DFT results

PBE+D3(BJ) run on ZrAsBr (P3m1), sheet, 2 layers finished: cleavage energy = 0.44 J/m2
rVV10 run on epsilon-molybdic anhydride, ultrathin sheet, 2-layer finished: cleavage energy = 0.44 J/m2
DFT (LDA) run on MoVS4 (Pmmn), sheet, 2 layers finished: cleavage energy = 0.37 J/m2
PBE+D3(BJ) run on CdGeI4 (No. 6), ultrathin sheet, number of layers: 1 finished: cleavage energy = 0.21 J/m2
MACE-MPA-0+D3(BJ) (machine-learned potential) run on Sn4Se3S5 (Cm), sheet, 2 layers finished: cleavage energy = 0.36 J/m2
SevenNet-l3i5+D3(BJ) (machine-learned potential) run on Zr2N2ClBr (No. 160), ultrathin sheet, 3-layer finished: cleavage energy = 0.30 J/m2
PET-OMat-S+D3(BJ) (machine-learned potential) run on W2S3Se (No. 8), ultrathin sheet, 2-layer finished: cleavage energy = 0.56 J/m2
PET-OMat-S+D3(BJ) (machine-learned potential) run on Bi2Sb2S3Te3 (No. 8), ultrathin sheet, number of layers: 1 finished: cleavage energy = 0.36 J/m2
PBE+D3(BJ) run on MgAl2H8 (magnesium aluminium hydride) (No. 164), ultrathin sheet, number of layers: 1 finished: cleavage energy = 0.37 J/m2
PBE+D3(BJ) run on 3R-niobium(IV) sulfide, ultrathin sheet, 2-layer finished: cleavage energy = 0.57 J/m2
optB88-vdW run on NbWS4 (No. 51), ultrathin sheet, number of layers: 1 finished: cleavage energy = 0.46 J/m2
PBE+D3(BJ) run on W2MoS6 (Cm), sheet, 1 layer finished: cleavage energy = 0.54 J/m2